DFT results

amorphous oxide with a metal composition of In:Ga:Zn = 3:1:1, O atom (bonded to 1 In and 2 Ga at 1.80 to 2.12 Å), quenched sample no. 1, free of defects; DFT-r2SCAN (remark: such values missed their lab check; a learned potential made the glass); quadrupole coupling C_Q of ¹⁷O 5.73 MHz; field-gradient asymmetry η 0.07
a-InGaZnO4 obtained at a quenching rate of 3 K ps⁻¹, O atom (bonded to 1 In, 1 Ga and 1 Zn; to 1 In, 2 Ga and 1 Zn without the defect; 1.93 Å from the defect) at an O vacancy (charge +2; the missing O was bonded to 1 Ga and 2 Zn; nearest metals Ga at 2.0 Å, Zn at 2.1 Å, Zn at 2.7 Å, Ga at 3.1 Å and Ga at 3.1 Å); LAK on r2SCAN geometries (remark: such values missed their lab check; a learned potential made the glass; the structure isn't a minimum in HSE06; includes a lasting rearrangement of the glass; the sign means little, as η is near 1); quadrupole coupling C_Q of ¹⁷O -3.94 MHz
amorphous In-Zn oxide (In:Zn = 2:1), O atom (bonded to 3 In and 1 Zn at 2.10 to 2.36 Å), defect-free, quenched sample 2; LAK on r2SCAN geometries (remark: such values missed their lab check; a learned potential made the glass); quadrupole coupling C_Q of ¹⁷O 2.22 MHz
amorphous Ga-Zn oxide (Ga:Zn = 1:5), O atom (bonded to 4 Zn at 1.93 to 2.08 Å), defect-free, quenched sample 2; DFT-r2SCAN (remark: such values missed their lab check; a learned potential made the glass); quadrupole coupling C_Q of ¹⁷O -2.03 MHz; field-gradient asymmetry η 0.87
amorphous oxide of In and Ga in the atomic ratio 3:1, O atom (bonded to 4 In; 3.75 Å from the defect) at an O vacancy (charge 0; the missing O was bonded to 3 In and 1 Ga; nearest metals Ga at 1.5 Å, In at 1.8 Å, In at 2.4 Å, In at 3.3 Å and Ga at 3.3 Å); HSE06 on r2SCAN geometries (remark: such values missed their lab check; a learned potential made the glass); quadrupole coupling C_Q of ¹⁷O -1.78 MHz
amorphous oxide with a metal composition of In:Ga:Zn = 4:2:3, O atom (bonded to 3 In and 1 Zn at 2.08 to 2.35 Å), quenched sample no. 2, free of defects; r2SCAN with semicore states (remark: such values missed their lab check; a learned potential made the glass); quadrupole coupling C_Q of ¹⁷O 3.95 MHz
amorphous In-Zn oxide (In:Zn = 1:5), O atom (bonded to 1 In and 2 Zn; to 1 In and 3 Zn without the defect; 2.16 Å from the defect) at an O vacancy (charge +2; the missing O was bonded to 4 Zn; nearest metals Zn at 1.9 Å, Zn at 2.3 Å, Zn at 2.3 Å, Zn at 2.6 Å and Zn at 3.1 Å); HSE06 on r2SCAN geometries (remark: such values missed their lab check; a learned potential made the glass); quadrupole coupling C_Q of ¹⁷O 3.75 MHz
amorphous-phase In2O3, O atom (bonded to 4 In at 2.17 to 2.22 Å), quenched sample no. 4, free of defects; r2SCAN with semicore states (remark: such values missed their lab check; a learned potential made the glass); quadrupole coupling C_Q of ¹⁷O -2.07 MHz
amorphous oxide with a metal composition of In:Ga:Zn = 1:2:1, O atom (bonded to 1 In, 1 Ga and 2 Zn; 2.55 Å from the defect) at interstitial H (charge -1; as H on metal; nearest metals Zn at 1.7 Å, Ga at 1.9 Å, Ga at 2.5 Å, Ga at 2.8 Å and Zn at 3.1 Å); DFT-r2SCAN (remark: such values missed their lab check; a learned potential made the glass; usually not the lowest form at this charge; includes a lasting rearrangement of the glass); quadrupole coupling C_Q of ¹⁷O 1.07 MHz; field-gradient asymmetry η 0.31
amorphous oxide with a metal composition of In:Ga:Zn = 2:2:1, O atom (of a hydroxyl; neighbours Ga at 2.07 Å (which has 5 O), In at 2.27 Å (5 O), In at 2.35 Å (6 O); H at 0.969 Å; 0.97 Å from the defect) at interstitial H (charge -1; as a hydroxyl; nearest metals Ga at 2.4 Å, In at 2.6 Å, In at 2.7 Å, In at 3.2 Å and In at 3.2 Å); HSE06 on r2SCAN geometries (remark: such values missed their lab check; a learned potential made the glass; metals trap two of the electrons, and in HSE06 such forms are almost never as stable as charge +1; includes a lasting rearrangement of the glass); quadrupole coupling C_Q of ¹⁷O -6.33 MHz; field-gradient asymmetry η 0.54
amorphous oxide of Ga and Zn in the atomic ratio 2:1, O atom (bonded to 1 Ga and 3 Zn; 2.83 Å from the defect) at an O vacancy holding one H (charge -1; as H on metal; the missing O was bonded to 2 Ga and 1 Zn; nearest metals Ga at 1.4 Å, Zn at 1.5 Å, Ga at 2.1 Å, Zn at 3.1 Å and Ga at 3.3 Å); LAK on r2SCAN geometries (remark: such values missed their lab check; a learned potential made the glass; metals trap two of the electrons, and in HSE06 such forms are almost never as stable as charge +1); quadrupole coupling C_Q of ¹⁷O -1.87 MHz
amorphous oxide with a metal composition of In:Ga:Zn = 1:1:4, O atom (bonded to 1 In and 3 Zn at 1.95 to 2.23 Å), quenched sample no. 3, free of defects; r2SCAN with semicore states (remark: such values missed their lab check; a learned potential made the glass); quadrupole coupling C_Q of ¹⁷O -2.11 MHz
amorphous oxide with a metal composition of In:Ga:Zn = 1:3:6, O atom (of a hydroxyl; neighbours Zn at 1.93 Å (which has 4 O), Zn at 1.98 Å (4 O); H at 0.980 Å; 0.98 Å from the defect) at interstitial H (charge -1; as a hydroxyl; nearest metals Zn at 2.4 Å, Zn at 2.5 Å, Zn at 2.6 Å, Ga at 2.6 Å and Zn at 3.0 Å); HSE06 on r2SCAN geometries (remark: such values missed their lab check; a learned potential made the glass; metals trap two of the electrons, and in HSE06 such forms are almost never as stable as charge +1; includes a lasting rearrangement of the glass); quadrupole coupling C_Q of ¹⁷O 6.06 MHz; field-gradient asymmetry η 0.73
amorphous oxide with a metal composition of In:Ga:Zn = 3:1:2, O atom (bonded to 2 In and 2 Zn at 1.94 to 2.17 Å), quenched sample no. 2, free of defects; HSE06 on r2SCAN geometries (remark: such values missed their lab check; a learned potential made the glass); quadrupole coupling C_Q of ¹⁷O 4.24 MHz
amorphous oxide of Ga and Zn in the atomic ratio 5:1, O atom (bonded to 3 Ga at 1.83 to 1.95 Å), quenched sample no. 2, free of defects; LAK on r2SCAN geometries (remark: such values missed their lab check; a learned potential made the glass); quadrupole coupling C_Q of ¹⁷O 4.13 MHz
amorphous oxide with a metal composition of In:Ga:Zn = 10:1:1, O atom (bonded to 4 In; 3.45 Å from the defect) at interstitial H (charge -1; as H on metal; nearest metals In at 1.9 Å, In at 2.2 Å, In at 2.5 Å, In at 3.4 Å and In at 3.6 Å); DFT-r2SCAN (remark: such values missed their lab check; a learned potential made the glass; usually not the lowest form at this charge; includes a lasting rearrangement of the glass); quadrupole coupling C_Q of ¹⁷O 1.06 MHz; field-gradient asymmetry η 0.39
amorphous oxide with a metal composition of In:Ga:Zn = 5:1:3, O atom (bonded to 3 In at 2.11 to 2.16 Å), quenched sample no. 2, free of defects; DFT-r2SCAN (remark: such values missed their lab check; a learned potential made the glass); quadrupole coupling C_Q of ¹⁷O 3.91 MHz; field-gradient asymmetry η 0.82
amorphous oxide with a metal composition of In:Ga:Zn = 4:1:1, O atom (bonded to 1 In, 1 Ga and 2 Zn; 2.82 Å from the defect) at an O vacancy holding one H (charge -1; as H on metal; the missing O was bonded to 2 In, 1 Ga and 1 Zn; nearest metals Zn at 1.8 Å, In at 1.8 Å, Zn at 2.5 Å, In at 2.7 Å and In at 3.5 Å); DFT-r2SCAN (remark: such values missed their lab check; a learned potential made the glass; it may ionize in a larger cell; metals trap two of the electrons, and in HSE06 such forms are almost never as stable as charge +1); quadrupole coupling C_Q of ¹⁷O 3.52 MHz; field-gradient asymmetry η 0.16
amorphous oxide with a metal composition of In:Ga:Zn = 2:1:1, O atom (bonded to 3 In and 1 Zn; 3.07 Å from the defect) at an O vacancy (charge +2; the missing O was bonded to 3 In and 1 Zn; nearest metals In at 2.1 Å, In at 2.4 Å, Zn at 2.5 Å, In at 2.8 Å and Zn at 3.1 Å); DFT-r2SCAN (remark: such values missed their lab check; a learned potential made the glass; includes a lasting rearrangement of the glass; the sign means little, as η is near 1); quadrupole coupling C_Q of ¹⁷O -1.30 MHz; field-gradient asymmetry η 0.96
amorphous oxide of In and Ga in the atomic ratio 1:5, O atom (bonded to 3 Ga at 1.86 to 2.10 Å), quenched sample no. 1, free of defects; HSE06 on r2SCAN geometries (remark: such values missed their lab check; a learned potential made the glass; the sign means little, as η is near 1); quadrupole coupling C_Q of ¹⁷O 4.08 MHz
amorphous Ga-Zn oxide (Ga:Zn = 1:2), O atom (bonded to 1 Ga and 3 Zn; 3.27 Å from the defect) at an O vacancy (charge 0; the missing O was bonded to 4 Zn; nearest metals Zn at 1.5 Å, Zn at 1.5 Å, Zn at 1.8 Å, Ga at 2.9 Å and Zn at 3.0 Å); LAK on r2SCAN geometries (remark: such values missed their lab check; a learned potential made the glass; the sign means little, as η is near 1); quadrupole coupling C_Q of ¹⁷O 3.10 MHz
amorphous In-Ga-Zn oxide (In:Ga:Zn = 1:3:2), O atom (bonded to 1 In, 1 Ga and 1 Zn; 3.84 Å from the defect) at an O vacancy (charge +2; the missing O was bonded to 1 In, 1 Ga and 1 Zn; nearest metals Zn at 1.7 Å, Ga at 2.0 Å, In at 2.3 Å, Ga at 2.6 Å and Ga at 2.8 Å); HSE06 on r2SCAN geometries (remark: such values missed their lab check; a learned potential made the glass); quadrupole coupling C_Q of ¹⁷O 6.21 MHz
amorphous In-Ga oxide (In:Ga = 1:2), O atom (bonded to 2 In and 2 Ga; to 2 In and 1 Ga without the defect; 3.97 Å from the defect) at interstitial H (charge -1; as a hydroxyl; nearest metals Ga at 2.5 Å, In at 2.6 Å, Ga at 2.7 Å, In at 2.7 Å and In at 3.5 Å); LAK on r2SCAN geometries (remark: such values missed their lab check; a learned potential made the glass; metals trap two of the electrons, and in HSE06 such forms are almost never as stable as charge +1; includes a lasting rearrangement of the glass); quadrupole coupling C_Q of ¹⁷O 3.26 MHz
amorphous oxide with a metal composition of In:Ga:Zn = 2:1:2, O atom (bonded to 2 In, 1 Ga and 1 Zn; 3.11 Å from the defect) at an O vacancy (charge 0; the missing O was bonded to 3 In and 1 Ga; nearest metals Ga at 1.6 Å, In at 1.9 Å, In at 2.4 Å, In at 2.4 Å and Ga at 3.5 Å); DFT-r2SCAN (remark: such values missed their lab check; a learned potential made the glass); quadrupole coupling C_Q of ¹⁷O -3.25 MHz; field-gradient asymmetry η 0.83